First-principles data

Compound & System & Functional & Lowest normal-mode frequency (harmonic) [1/cm] \\
\hline
gaseous Pd(C10H5F7NO)2 (C10H5F7NO has SMILES [O-]C(=Cc1ccccn1)C(F)(F)C(F)(F)C(F)(F)F) & from the P21/c polymorph, 2 formula units per primitive cell & rev-vdW-DF2 & 9 \\